Computed values

ScHf3N4 in R-3m by isotropic Eliashberg theory in r2SCAN -> superconducting temperature by isotropic Eliashberg theory in r2SCAN 7.2 K
Cs2Li2HfO4 in C2/m, temperature: 300, mass of: Hf, mass: 47.9 by Boltzmann equation in r2SCAN, with Hf's mass set to 47.9 -> share of the lattice thermal conductivity that is tunnelling between modes at 300 K by the Boltzmann equation in r2SCAN, with one element's mass changed 37.00 %, share of the heat-carrying phonons' scattering that is by four-phonon collisions at 300 K by the Boltzmann equation in r2SCAN, with one element's mass changed 22.0 %, free path beyond which half of the heat is carried at 300 K by the Boltzmann equation in r2SCAN, with one element's mass changed 1.8 nm, lattice thermal conductivity along a at 300 K by the Boltzmann equation in r2SCAN, with one element's mass changed 0.92 W/(m K), lattice thermal conductivity along b at 300 K by the Boltzmann equation in r2SCAN, with one element's mass changed 1.11 W/(m K), lattice thermal conductivity along c at 300 K by the Boltzmann equation in r2SCAN, with one element's mass changed 0.71 W/(m K)
Ba3ZrS5 in P4/mmm by r2SCAN+rVV10 -> calculated band gap 0.87 eV
CrTe in R-3m by DFT-r2SCAN -> energy of formation -0.37 eV/atom
Bi2MnO4 in P21/c by r2SCAN+U -> shear modulus 19 GPa, Young's modulus 48 GPa
HfVTe in P4/nmm by DFT-r2SCAN -> largest atomic moment 2.02 μB, magnetisation 0.00 T, size of the spin polarisation at Fermi level 0.00 %
(NO)(PF6) in P21, (111) slab by r2SCAN+rVV10 -> surface energy 0.19 J/m2
Cs2Au3 in Immm, (001) slab by r2SCAN+rVV10 -> surface energy 0.37 J/m2
Li3Ni7TiO11 in Cm by DFT-r2SCAN (remark: the magnetic order is undecided) -> largest atomic moment 1.60 μB, magnetisation 0.06 T, size of the spin polarisation at Fermi level 97 %, lead of parallel spins over the best other order -83 meV per magnetic atom
ordered Sr0.5Ca1.5Cd in P6/mmm by DFT-r2SCAN -> least plasma energy over polarisations 2.91 eV, ratio of the second-greatest to the greatest of the three principal plasma energies 0.73, share of sunlight that a flat surface absorbs 28 %, transmittance of daylight through a film 10 nm thick 58 %, plasmonic quality −ε1/ε2 at 350 nm 0.34, reflectance at 350 nm 30 %
BiIn4Te3 in Pm-3m by r2SCAN+rVV10 -> shear modulus 24 GPa, Young's modulus 62 GPa
Cd3Sb2O8 in I41/a, (101) slab by DFT-r2SCAN -> ionization energy 6.70 eV
ZrN2 in I4/mcm by DFT-r2SCAN -> net moment 0.00 μB/atom
Sr2CdIrO6 in P21/c by DFT-r2SCAN -> bulk modulus 133 GPa
NaCa2Lu2AsSe2S2 in C2/m by r2SCAN+rVV10 -> density 5.36 g/cm³, energy above competing phases 70 meV/atom, cohesive energy 4.99 eV/atom
CaPdCu3Bi in R3m by DFT-r2SCAN -> net moment 0.00 μB/atom